Crystal	Case	Theory	Remark	Result
B4 ZnO	V_Zn–Hᵢ, charge +1, spin 1, about Cs symmetry, nucleus: Zn with 4 O at 1.94 to 2.02 Å, 2.02 Å from the atom with the most spin, mean of 2 alike	r2SCAN on HSE06 geometries	-	eQV_zz/h (⁶⁷Zn) 11.9 MHz; atomic spin population (Voronoi partitioning) 0.017 electrons
bare (0001) face of ruthenium	reaction Hf(NMe2)4 → Hf(NMe2)3* + NMe2* (Hf(NMe2)4 = tetrakis(dimethylamido)hafnium) at a full inhibitor layer of hexafluoroacetylacetone (enol) (bound by Hhfac → C5HO2F6* + ½ H2; 2.5 per nm²), cell footprint 1.57 nm², gas pressure set to 10 Pa	transition-state theory on rev-vdW-DF2//r2SCAN+rVV10	not checked against measurements; an unconfirmed saddle; the inhibitors move aside, over an unknown barrier; the product can fall back, so it assumes a further step that takes 1 s; with estimated vibrations	log10(net TOF / s⁻¹) at 150 °C, without competing reactions -23.3; log10(net TOF / s⁻¹) at 250 °C, without competing reactions -21.8; log10(net TOF / s⁻¹) at 350 °C, without competing reactions -21.5
amorphous InGaZnO4 of low density (5.24 g/cm³)	O atom (bonded to 3 In and 1 Zn; 3.51 Å from the defect) at an O vacancy (charge +2; the missing O was bonded to 2 Ga and 1 Zn; nearest metals Zn at 2.3 Å, Ga at 2.5 Å, Ga at 2.7 Å, In at 3.3 Å and Ga at 3.8 Å)	DFT-r2SCAN	such values missed their lab check; a learned potential made the glass; includes a lasting rearrangement of the glass	¹⁷O C_Q 4.11 MHz; quadrupolar asymmetry 0.55
hydroxylated (101) face of α-cristobalite (SiO₂) bearing 4.9 Q³ silanols per nm²	etch step (*O)3SnF + HF(g) → (*O)2SnF2···*OH (HF adding across the Sn-O back bond; Sn in place of the reacting Si atom), cell area 1.63 nm²	HSE06-D3(BJ)//r2SCAN+rVV10	not checked against measurements; a lower adsorbed state, with the proton already passed, may exist	E_ads of the reactant (negative if bound) -0.47 eV